Na3CuTe2 (Pnma), temperature: 600, bands: hse06, carriers: electrons, doping: 19 by perturbation theory (r²SCAN) → ε∞ (AMSET input) 5.6
Cu2BeSiS4 (I-42m) by perturbation theory (r²SCAN) → ε∞ (AMSET input) 6.6
CuGa2AsS2 (I-4m2) by perturbation theory (r²SCAN) → ε∞ (AMSET input) 9.4
ordered Sc2Se0.5S2.5 (C2/m) by perturbation theory (r²SCAN) → ε∞ (AMSET input) 7.3